Simulation summary

[r2SCAN] YRu₂GeSi in I4mm, (1 0 0) surface plane, 6.2 Å film: surface energy = 2.2 J/m2
[PBEsol] Mg₂Ni₃As in P6₃/mmc, (101̄0) surface plane, 4.3 Å film: surface energy = 1.7 J/m2
[r2SCAN] CoNi3Cu2 in P3m1, (11-20) surface, 4.9 Å film: surface energy = 2.3 J/m2
[r2SCAN] Ag₂Cr₂TiSe₆ in P3̄1m, (101̄0) surface plane, 5.4 Å film: surface energy = 0.8 J/m2
[r2SCAN+SOC] K₄CdBi₂ in R3̄m, (112̄0) surface plane, 6.1 Å film (remark: doubtful: it includes the strain energy of another functional's geometry): surface energy = 0.2 J/m2
[r2SCAN+D3(BJ)] BeCd2SeTe2 in I-4m2, (100) surface, 10.6 Å film (remark: doubtful: it includes the strain energy of another functional's geometry): surface energy = 0.4 J/m2
[SCAN+rVV10] GaAl₄As₄Sb in I4̄m2, (1 0 0) surface plane, 6.1 Å film (remark: doubtful: it includes the strain energy of another functional's geometry): surface energy = 0.9 J/m2
[PBEsol] HfPd₂Cu in I4/mmm, (1 0 0) surface plane, 9.8 Å film: surface energy = 2.2 J/m2
[LDA] WRh₄Pt₄ in I4/mmm, (1 1 0) surface plane, 11.5 Å film (remark: doubtful: it includes the strain energy of another functional's geometry): surface energy = 2.8 J/m2
[HSE06] NbRh₂Al₃ in P4/mmm, (1 1 0) surface plane, 6.2 Å film (remark: doubtful: it includes the strain energy of another functional's geometry): surface energy = 2.1 J/m2
[HSE06] ZnO (zinc(II) oxide) in Pnma, (1 0 0) surface plane, 14.2 Å film: surface energy = 0.7 J/m2
[r2SCAN+SOC] Cs₂GeBr₆ in Fm3̄m, (1 1 0) surface plane, 11.3 Å film (remark: doubtful: it includes the strain energy of another functional's geometry): surface energy = 0.1 J/m2
[r2SCAN] Fe3AlSi2 in P4/mmm, (110) surface, 3.9 Å film: surface energy = 1.8 J/m2
[PBEsol] Pt2Au2Cu3 in P-1, (010) surface, 10.7 Å film: surface energy = 1.6 J/m2
[HSE06] YZnGa₃ in I4mm, (1 0 0) surface plane, 8.3 Å film (remark: doubtful: it includes the strain energy of another functional's geometry): surface energy = 0.8 J/m2
[r2SCAN] HfGe₂ (hafnium digermanide) in P6₂22, (0001) surface plane, 21.0 Å film: surface energy = 1.7 J/m2
[PBEsol] KBiO2 in C2/c, (100) surface, 9.6 Å film: surface energy = 0.5 J/m2
[PET-OMat-S (machine-learned potential)] Heusler TaCo₂Ga, (1 1 0) surface plane, 6.2 Å film: surface energy = 1.9 J/m2
[r2SCAN] Ta4WMo in P4/mmm, (110) surface, 9.1 Å film: surface energy = 2.8 J/m2
[r2SCAN] Zr₆GeBi₂ in P6̄2m, (101̄0) surface plane, 13.2 Å film: surface energy = 1.3 J/m2
[r2SCAN] CsCl-type CsH in Pm-3m, (110) surface, 7.9 Å film: surface energy = 0.2 J/m2
[PBEsol] In4GaNAs4 in I-4, (100) surface, 18.2 Å film: surface energy = 0.9 J/m2
[EAM (force field)] TaW₃ in Immm, (1 0 0) surface plane, 9.5 Å film: surface energy = 2.8 J/m2
[r2SCAN] MgPtIn in I4mm, (1 0 0) surface plane, 13.9 Å film: surface energy = 1.2 J/m2
[PBEsol] InSn₃Bi in P2₁/m, (0 0 1) surface plane, 8.7 Å film: surface energy = 0.4 J/m2
[r2SCAN] ordered In₀.₅Al₀.₅N in Pna2₁, (1 0 0) surface plane, 8.6 Å film: surface energy = 1.8 J/m2
[WC] Ca2Fe2Ge2N in C2/m, (010) surface, 7.9 Å film (remark: doubtful: it includes the strain energy of another functional's geometry): surface energy = 1.8 J/m2
[PET-OMat-S (machine-learned potential)] Cd4Se3Te in R3m, (11-20) surface, 6.6 Å film: surface energy = 0.3 J/m2
[BEEF-vdW] Mg₂Y₃Ag in P4/mmm, (1 1 0) surface plane, 10.4 Å film (remark: doubtful: it includes the strain energy of another functional's geometry): surface energy = 1.1 J/m2
[PBEsol] Pd5Te in C2/m, (010) surface, 4.0 Å film: surface energy = 1.6 J/m2
[PBEsol] KMnF4 in P21/c, (010) surface, 7.7 Å film: surface energy = 0.3 J/m2
[PBEsol] NbW₂Mo in Fm3̄m, (1 1 0) surface plane, 9.0 Å film: surface energy = 3.2 J/m2